HSE06 run on Dy1 Rb1 Te2 (space group R-3m) (remark: 4f levels left out) finished: calculated lowest direct bandgap = 2.94 eV, calculated E_gap with SO coupling = 1.64 eV
r²SCAN+rVV10 run on Ba3 Ge1 Ni1 O4 Sc1 (space group P4/nmm) finished: shear modulus of elasticity = 41 GPa, Young's modulus = 106 GPa
r²SCAN+rVV10 run on B4 Bi3 Br5(10-14) (space group R3) (remark: perhaps lowered by a distortion) finished: specific surface energy = 0.26 J/m²
r²SCAN run on SrIr2O6 (space group P-31m) finished: shear modulus of elasticity = 41 GPa, Young's modulus = 109 GPa
r²SCAN run on Co2 Pd2 Ta3 (space group I4/mmm) finished: shear modulus of elasticity = 71 GPa, Young's modulus = 193 GPa
r²SCAN run on Cs8 N22 O2(011) (space group Pc) finished: specific surface energy = 0.16 J/m²
r²SCAN run on ordered ScTa0.5Nb0.5Si2O8 (space group P-4m2) finished: calculated density = 4.89 g/cm^3, cohesive energy = 6.79 eV atom⁻¹
r²SCAN run on TlCuMg24Cd6S32 (space group P-43m), (110) surface (remark: may be polar) finished: specific surface energy = 0.62 J/m²
r²SCAN run on Ge1 Mo4 Se15 Ta4 (space group Cm) finished: bulk modulus = 33 GPa
r²SCAN run on ordered BeSiSb0.25As1.75 (space group P1) finished: formation enthalpy = -0.23 eV atom⁻¹
r²SCAN+rVV10 run on Cu1 Se8 Ti4 (space group P-3m1) finished: formation enthalpy = -1.20 eV atom⁻¹
r²SCAN run on Co1 K1 O2 (space group P4/nmm) (remark: the magnetic order is undecided) finished: maximum magnetic moment on an individual atom = 2.59 μB, net magnetization = 0.00 T
r²SCAN run on Ti3Rh2Au2 (space group I4/mmm) (remark: the magnetic order is undecided) finished: total magnetic moment per atom = 0.22 μB/atom
r²SCAN run on C8 Hf4 Mg1 Nb6 Sn4 (space group P2/m) finished: calculated band gap = 0.00 eV
r²SCAN+rVV10 run on Rb2CuTaTe4 (space group Fddd) finished: shear modulus of elasticity = 6 GPa, Young's modulus = 16 GPa
r²SCAN+rVV10 run on K12 O1 Te11 Zn6 (space group Cm) finished: formation enthalpy = -1.05 eV atom⁻¹